| Formula | Space group | Case | Theory | Defect formation energy at mid-gap [eV] |
|---|---|---|---|---|
| Y2Mo4O15 | P2_1/c, monoclinic | F dopant on an O site, 4e (0.28, 0.65, 0.08), under optimal growth conditions for forming this defect | r2SCAN with HSE06 band edges | 0.50 |